First-principles data

Task: estimate the PBEsol result for Sb_2 cluster on the clean Ta-terminated θ-TaN(0001) surface (unreacted with the surface) (remark: the same calculation in r2SCAN+rVV10 missed its lab check).
Answer: energy of the heaped or upright form relative to the flat-lying form 3.84 eV

Task: estimate the HSE06-D3(BJ)//r²SCAN+rVV10 result for the reaction O-H* + SiH(NMe2)3 → O-SiH(NMe2)2* + HNMe2 (first ligand exchange) on hydroxylated α-Al2O3(0001), with 5.1 terminal OH and 5.1 bridging OH per nm² (1.37 nm² cell) (remark: r2SCAN+rVV10 missed its lab check on barriers; a lower path may exist).
Answer: Ea from the adsorbed state 1.03 eV, ΔE‡ measured from the infinitely separated reactants -0.06 eV, reverse activation energy from the adsorbed products 1.57 eV and overall energy barrier including desorption (largest rise from any state to a later one) 1.03 eV

Q: What does r²SCAN give for Mg:Hf₀.₅Zr₀.₅O₂ in the antipolar Pbca phase, 3.12 cation% Mg, with compensating V_O on 1.56% of O sites (in-plane lattice fixed to the polar phase's (001) plane at +3% biaxial strain, most stable orientation of this phase, one Zr₁₆Hf₁₅MgO₆₃ special quasirandom structure) (remark: not checked against measurements)?
A: The pseudocubic short-axis length is 4.913 Å, the pseudocubic lattice parameter bpc, with apc ≤ bpc ≤ cpc is 5.201 Å and the longest cell edge in the pseudocubic setting is 5.416 Å.

Task: estimate the HSE06 on r²SCAN geometries result for an O atom (bonded to 3 In; 3.99 Å from the defect) at an O vacancy holding one H (charge -1; as H on metal; the missing O was bonded to 3 In; nearest metals In at 1.8 Å, In at 2.0 Å, In at 3.0 Å, In at 3.5 Å and Zn at 3.5 Å) in non-crystalline In-Zn oxide of metal composition In:Zn = 2:1 (remark: such values missed their lab check; a learned potential made the glass; it may ionize in a larger cell; metals trap two of the electrons, and in HSE06 such forms are almost never as stable as charge +1; includes a lasting rearrangement of the glass).
Answer: ¹⁷O quadrupolar coupling constant C_Q 5.82 MHz

Task: estimate the HSE06 ΔSCF on r²SCAN geometries result for the indium-lithium pair (In_Zn–Li_Zn) in zinc selenide (charge 0, atom: Se with 2 Zn at 2.45 Å, 1 Li at 2.49 Å and 1 In at 2.55 Å, 2.5 Å from the defect) (remark: such values missed their lab check, which had only other elements).
Answer: binding-energy shift of the Se 3d photoemission peak from its position in the defect-free material -0.01 eV

Q: What does r²SCAN ΔSCF on r²SCAN+rVV10 geometries give for a surface In atom (bonded to 3 P, and to O of the adsorbate; 0.2 Å below the adsorbate-free surface's top heavy atom) beside the adsorbed product of the step MeOH → OMe* + H* (MeOH dissociates at a bond to H) on bare InP (110) substrate (surface concentration Γ = 0.68 nm⁻²) (remark: its lab check passed, but had no case like this; its calibration, in a metal, may not carry over; the product may have lower forms)?
A: The EB(In 3d5/2) (adsorbate-free surface E_vac = 0, calibrated to one experimental line) is 448.88 eV.

Q: What does HSE06 give for the carbon-hafnium pair (C_O–Hf_Zr) in monoclinic zirconium dioxide (charge -1, spin 1/2, on the O site with 4 Zr at a mean 2.21 Å, about C1 symmetry, nucleus: Zr with 6 O at 2.05 to 2.31 Å and 1 C at 2.27 Å, 2.27 Å from the atom with the most spin) (remark: this charge is never the stable one; the isotropic part lacks core polarization)?
A: The b(⁹¹Zr) (axial hf coupling, A∥ = a + 2b) is -18.8 MHz.

Task: estimate the r²SCAN+rVV10 result for the band of the Ge-H stretch of GeH bonded to three Ge (4 modes per cell) at the reacting site after the step Ge-H* + MoO2Cl2 → Ge-MoO2Cl* + HCl on Ge(111) with each topmost Ge atom capped by a single H (1.2 nm² surface cell) (remark: not checked against measurements; the product may have lower forms).
Answer: integrated IR absorption intensity per cell, polarised along the surface normal 41 km/mol

Q: What does r²SCAN+rVV10//rev-vdW-DF2 give for MoO₂Br₂ adsorbed on the I-precovered (5.6 nm⁻²), Si-terminated (112) surface of tetragonal MoSi₂ (supercell area of 1.24 nm²) (remark: the same calculation in rev-vdW-DF2 missed its lab check on clean surfaces; the surface itself rearranges; the layer rearranges into a higher form than its reference, and a lower one may exist; the search may have missed a lower arrangement of the layer)?
A: The adsorption energy, with more negative values meaning stronger binding is -2.70 eV.

Q: What does ωB97X-D3(BJ) give for gaseous Ir(CH2CHCHCH2)(CH3)?
A: The magnitude of the dipole moment is 1.72 D.

Task: estimate the r²SCAN-D4/SMD//B3LYP-D4 with no outer waters and a literature proton hydration energy result for the single-electron reduction of neutral [Cu(H₂PO₄)₂(H₂O)₄] to [Cu(H₂PO₄)₂(H₂O)]⁻ with dissociation of 3 H₂O (aq) (ligand, in any protonation state: phosphate) (remark: the same calculation in ωB97M-V/SMD missed its lab check; the method's mean absolute error on like measurements is 0.26 V).
Answer: E⁰ vs. standard hydrogen electrode 0.03 V

Q: What does r²SCAN+rVV10//rev-vdW-DF2 give for the reaction Rh(cod)(Cp)* + O* → Rh(cod)* + cyclo[CH(O)CHCHCHCH]* on Rh(100) (cod: 1,5-cyclooctadiene) (remark: this method puts whole depositions too far uphill)?
A: The ΔEr (each adsorbed species calculated separately) is -1.83 eV.

Q: What does r²SCAN give for 2 H added to a regular C-C bond near the interface of SiO₂ on polar-face 4H-SiC (model 4) (1.1 Å from the SiO₂/4H-SiC(0001) Si-face interface (interface 1), on the 4H-SiC side) (remark: one site in one model; the passivant doesn't stay bonded at the defect; its depth differs with its charge; the same calculation in HSE06 missed its lab check)?
A: The (+2/0) charge transition level above the VBM of 4H-SiC is 0.04 eV.

Q: What does r²SCAN+rVV10 on r²SCAN geometries give for Rh_i in amorphous Ge₂As₃Se₅ (q = 0, ensemble mean over amorphous models, lowest-energy site in each) (remark: not checked against measurements; a learned potential made the glass; charge or spin leaves the guest in some cells; the guest binds to a flaw of the glass in some cells; the glass settled further in some cells)?
A: The solution energy referenced to bulk Rh is -0.08 eV and the solution energy relative to a free Rh atom is -5.86 eV.

Q: What does PBEsol on rescaled r²SCAN geometries give for a freestanding 1.86 nm (111) film of nickel disilicide (space group Fm3̄m, No. 225) (slab of 18 atomic planes cleaved to leave Si 0.78 Å above the underlying Ni plane on each face, conduction along [101̄] at 300 K) (remark: not checked against measurements)?
A: The (σ/τ)/(σ/τ)_bulk at equal constant τ is 0.585.

Task: estimate the HSE06 on r²SCAN geometries result for an O atom (bonded to 2 In and 2 Zn; 3.65 Å from the defect) at interstitial H (charge -1; as H on metal; nearest metals Zn at 1.7 Å, Zn at 1.9 Å, In at 2.3 Å, Zn at 2.5 Å and Zn at 3.1 Å) in amorphous In-Ga-Zn-O (In:Ga:Zn = 5:1:6) (remark: such values missed their lab check; a learned potential made the glass; usually not the lowest form at this charge; includes a lasting rearrangement of the glass).
Answer: ¹⁷O quadrupolar coupling constant C_Q -2.41 MHz

Q: What does r²SCAN+rVV10 on r²SCAN geometries give for one impact of a neutral 50 eV Ar atom on hydroxylated monoclinic HfO2(-111), with 2.3 terminal OH, 2.3 bridging OH and 2.3 H2O per nm² (0° incidence, line of flight 1.16 Å from H located 0.2 Å above the top and 1.18 Å from O located 0.3 Å under the top, surface temperature 0 K, at the frame of greatest force on the projectile) (remark: not checked against measurements; one trajectory, not a mean)?
A: The system potential energy measured from that of the unperturbed target and the free projectile is 27.86 eV.

Q: What does r²SCAN ΔSCF give for a Ti atom (bonded to 2 C at 2.02 Å, 1 F at 2.14 Å and 2 Al at 2.77 to 2.88 Å; bonded to the added F; 2.1 Å into the electrode from the electrode's other outer plane) at interstitial F (4.1 Å into the electrode from the electrode's outer plane) in a stack of monoclinic-phase HfO₂(001) capacitor with Ti₃AlC(001) electrodes (remark: atoms' shifts narrowly missed their lab check; one small model of the interface; the stack's own moments are left out)?
A: The Ti 2p3/2 core-electron binding energy (CEBE) from the Fermi level, with one-line calibration to experiment is 454.25 eV and the Ti 2p core-level shift relative to the mean binding energy inside the defect-free electrode is 0.07 eV.

Q: What does binary-encounter-Bethe (BEB) theory on G0W0 levels//ωB97X-D3(BJ) give for gaseous Hf(OMe)4(py) (name: tetramethoxo(pyridine)hafnium) (remark: not checked against measurements)?
A: The maximum total ionisation cross section by electron impact is 38.5 Å² and the electron energy at the peak of the ionisation cross section is 78 eV.

Q: What does r²SCAN+rVV10 give for a 6-layer stack of BN in Ab Bc Ca Bc Ca Bc stacking (stacking written from the bottom layer up, anion sites capitalized) (remark: not checked against measurements)?
A: The ⟨φ⟩_5 − ⟨φ⟩_4 (layer averages of the electrostatic potential at the atoms, numbered from the lowest layer) is 114.4 mV, the number of electrons transferred per unit area from layer 4 to layer 5 above it is -3.27 ×10¹² cm⁻², the ⟨φ⟩_6 − ⟨φ⟩_5 (layer averages of the electrostatic potential at the atoms, numbered from the lowest layer) is -139.2 mV and the number of electrons transferred per unit area from layer 5 to layer 6 above it is 3.29 ×10¹² cm⁻².

Q: What does HSE06 give for aluminum and chlorine co-doped monoclinic ZrO₂ (P21/c) with cation-site and anion-site dopant fractions of 3.12% and 1.56% respectively (fully relaxed, single Zr₃₁AlO₆₃Cl SQS)?
A: The mean static k value at fixed strain is 19.2, the lowest eigenvalue of the clamped static dielectric tensor is 16.4, the intermediate principal value of the clamped static dielectric tensor is 19.8 and the largest principal low-frequency dielectric constant, clamped (fixed strain) is 21.3.

Q: What does transition-state theory on RPBE//r²SCAN+rVV10 give for the ligand transfer F* + AlH(CH3)2 → H* + AlF(CH3)2, which hands H to a top Al atom (originally bonded to 5 F) on amorphous-state AlF₃ (1.39 nm² supercell) (remark: r2SCAN+rVV10 missed its lab check on barriers; a higher saddle may lie on the way; one site of one small amorphous model; the barrier may be largely the molecule's release from another site; the products lie above the transition state)?
A: The log10 k (k in s⁻¹) at 150 °C, starting from the adsorbed state is 4.5, the log10 k (k in s⁻¹) at 250 °C, starting from the adsorbed state is 6.1 and the log10 k (k in s⁻¹) at 350 °C, starting from the adsorbed state is 7.3.

Task: estimate the HSE06 result for interstitial H near the pseudomorphic Al₀.₅Ga₀.₅N/GaN(0001) interface (d = 6.3 Å from interface 1 into Al₀.₅Ga₀.₅N, the Ga face (0001) of GaN against Al₀.₅Ga₀.₅N, Ga_1N_1 bonding for q = +1, Al_1Ga_2 bonding for q = -1) (remark: one site in one model; its depth differs with its charge).
Answer: net spin polarization N↑ − N↓ in charge state +1 0.00 μ_B, length of the shortest bond formed by the H atom, with N, charge state +1 1.006 Å and IAO charge on the hydrogen atom (q = +1) 0.24 e

Q: What does RPBE//rev-vdW-DF2 give for the elementary step ZrF₄(ads) + AlH₂(ads) → AlH₂F(ads) + ZrF₃(ads) on Al-terminated D0_23 ZrAl₃(110)?
A: The activation energy relative to the separately adsorbed reactants is 0.66 eV.